Computed values

A Pd(Hf) center in monoclinic HfO2 (P2_1/c, monoclinic) (net spin 0 μB at charge 0 and 1 μB at charge -1) was studied in DD-r2SCAN (remark: such values missed their lab check), where its emission linewidth at 0 K for electron capture by the 0 charge state equals 0.61 eV.